First-principles data

| Crystal | Case | Theory | Remark | Result |
|---|---|---|---|---|
| bare GaAs (001) slab with a c(4×4)β surface reconstruction | reaction InCl(g) → InCl* (adsorption of a growth species), periodic surface cell, 1.28 nm² | r2SCAN+rVV10 | not checked against measurements; a bond of the slab itself opens | adsorption energy (negative if bound) -1.02 eV |
| atomic O on the TiN(100) surface | 1.4 O/nm², most stable site | BEEF-vdW on rescaled rev-vdW-DF2 geometries | the same calculation in rev-vdW-DF2 missed its lab check on pure metals | adsorption energy (O taken from gaseous H2O minus H2, negative if exothermic) -0.65 eV |
| one N$_2$ molecule on free-standing monolayer h-BN with a ten-atom, two-ring pore whose 8 edge atoms are each terminated by one H | side-asymmetric relaxed defect, upper side defined by convention | r2SCAN+rVV10 | r2SCAN+rVV10 missed its lab check on the few such cases measured | adsorption energy (in its physisorption well on the upper side on the way in, negative if bound) -0.116 eV; barrier to pass through the sheet from its deepest physisorption well 0.32 eV |